Calculated properties

At the r2SCAN+rVV10 level, HgIn2Se3 (R3m, no. 160) shows a net spin moment of 0.00 Bohr magnetons per atom.
According to DFT (r2SCAN), ScNbGe (P4/nmm, no. 129) has a B_0 of 120 GPa.
According to DFT (r2SCAN), Pt2Si3 (P6_3/mmc, no. 194) has a formation energy from the elements of -0.54 eV atom⁻¹.
At the DFT (r2SCAN) level, Pt7Sb (Fm-3m) shows a ratio of the second-largest to the largest principal plasma energy of 1, a fraction of incident solar radiation absorbed by a flat surface of 32 %, a T_vis (daylight, 10 nm thick film) of 18 %, a localised surface plasmon Q factor (−ε_1/ε_2) for 532 nm light of 0.343, a R(532 nm) of 63 % and a reflectance difference between polarizations at 532 nm of 0 points.
According to r2SCAN+rVV10, the (10-12) surface of BaAgP (P63/mmc) has a surface energy of 0.81 J m-2.
At the hybrid DFT (HSE06) level, MgNiMn3O8 (R-3m, no. 166) shows a phonon MFP at 50% of cumulative κ_L at 300 K from the HSE06 Boltzmann transport equation of 57.5 nm and a 4-phonon scattering normalised by total scattering for heat-transporting modes at 300 K (phonon Boltzmann equation, HSE06 hybrid DFT) of 3.6 %.
At the r2SCAN+U level, Li3Ni5O10 (P1) shows a volume per atom of 9.2 Å³/atom.
At the DFT (r2SCAN) level, HgTeO3 (P-1, no. 2) shows a r2SCAN electronic dielectric constant of 4.76.
According to TASK, BeCdGe2P4 (I-4, no. 82) has a calculated energy band gap of 1.61 eV.
According to hybrid DFT (HSE06), BiInTe (P-3m1) has a formation energy from the elements of -0.28 eV atom⁻¹.
At the r2SCAN+rVV10 level, the BaGe7P12 (10-11) surface (R-3, no. 148) shows a surface energy of 0.74 J m-2.
At the DFT (r2SCAN) level, Eu2AsI (R-3m, no. 166) shows a r2SCAN BTE mean free path Λ_50 at 50% thermal conductivity accumulation at 300 K of 24.5 nm and a four-phonon scattering fraction for heat-carrying modes at 300 K from the Boltzmann transport equation with r2SCAN of 20.0 %.
At the DFT (r2SCAN) level, Zr2AsSe (R3m, no. 160) shows a root-mean-square band velocity at E_F of 4.18 10⁵ m/s, a plasma frequency ω_p along a of 3.55 eV, a b-axis plasma energy ħω_p of 3.55 eV and a c-axis plasma energy ħω_p of 4.48 eV.
At the DFT (r2SCAN) level, YZr2N3 (I4/mmm, no. 139) shows a theoretical density of 6.78 g/cm^3, a decomposition energy ΔE_d (compound minus competing phases) of 46 meV/atom and a DOS at the Fermi level of 0.25 per eV per atom.
According to rev-vdW-DF2, PrNHCl (Pnma, no. 62) (remark: 4f moments left out) has a net spin moment of 0.00 Bohr magnetons per atom.
At the DFT (r2SCAN) level, NiAuSn2 (P-3m1, no. 164) shows a shear modulus G of 40 GPa and an elastic modulus (E) of 108 GPa.
At the hybrid DFT (HSE06) level, KZn4Sb3O12 (R3, no. 146) shows a formation energy from the elements of -1.55 eV atom⁻¹.
According to DFT (r2SCAN), the (001) surface of Mn8Ir (I4/mmm) has a surface energy of 1.96 J m-2.
According to r2SCAN+U, CuMg2V2O8 (P2_1/c, no. 14) has a volume per atom of 11.1 Å³/atom.
At the Boltzmann equation in r2SCAN+rVV10 level, K2As2P (Fmmm, no. 69) shows an off-diagonal fraction κ_OD/κ_L at 300 K (BTE, r2SCAN) of 15.00 %, a ratio of κ_L in the most conductive direction to that in the least conductive at 300 K (Boltzmann transport, r²SCAN) of 1.19, a 300 K lattice thermal conductivity (LTC) in the lowest-κ direction from r2SCAN Boltzmann transport calculations of 0.80 W/(m K), a r2SCAN BTE mode-averaged phonon linewidth normalized by frequency at 300 K of 7.80 % and an average lattice thermal conductivity at 300 K (r2SCAN+rVV10) of 0.86 W/(m K).
According to DFT (r2SCAN), the Sc4O5 (130) surface (I4/m, no. 87) has a surface energy of 1.12 J m-2.
According to first-order quasi-harmonic phonons in HSE06 (with r2SCAN's k-mesh correction), Al2SbP (P-4m2) has a proportion of the positive thermal expansion contribution cancelled by negative-Grüneisen phonons at 300 K in HSE06 of 23 %.
According to DFT (r2SCAN), CuNi3O6 (Cmmm) has a photon-energy span of the hyperbolic band of 0.00 eV, a CIELAB chroma C*_ab of 2, a CIELAB L* of 76, a colour coordinate a* of 2, a b* of 2 and a fraction of incident solar radiation absorbed by a flat surface of 52 %.
According to DFT (r2SCAN), the Mg2InTaO6 (10-14) surface (R3, no. 146) has a surface energy of 1.44 J m-2.
According to perturbation theory (r2SCAN), wurtzstannite Cu2ZnGeS4 has a high-frequency dielectric constant ε_∞ used in the AMSET calculation of 7.7.
At the r2SCAN+rVV10 level, BaBiAs2 (C2/m) shows a shear modulus G of 22 GPa and an elastic modulus (E) of 56 GPa.
At the DFT (r2SCAN) level, the ordered ZrIn0.8Al0.2 (100) surface (P4/m, no. 83) shows a surface energy of 1.52 J m-2.
At the DFT (r2SCAN) level, Lu2MgS4 thiospinel shows a maximum zone-center phonon frequency without the nonanalytic correction of 346 1/cm, an IR intensity ratio I_max/ΣI of 59 %, a maximum IR mode intensity of 1816 km/mol per formula unit, a summed intensity of all IR-active modes per unit volume of 18.91 km/mol per Å³ and a position of the strongest IR band of 190 1/cm.
According to DFT (r2SCAN), Au4Cd9 (I4/mmm, no. 139) has a volume per atom of 21.8 Å³/atom.
According to r2SCANh, MgTiN2 (R-3m) (remark: without LO-TO splitting) has a highest phonon wavenumber at q = 0 (without LO–TO splitting) of 710 1/cm.
At the r2SCAN+U level, LiFeGe2O6 (C2/c, no. 15) shows a theoretical density of 4.63 g/cm^3 and a decomposition energy ΔE_d (compound minus competing phases) of 13 meV/atom.
At the derived from displacements and Berry phases for the dielectric response (r2SCAN) level, Gd6WO12 (R-3, no. 148) shows a mean wavenumber of the polar vibrational modes of 169 1/cm.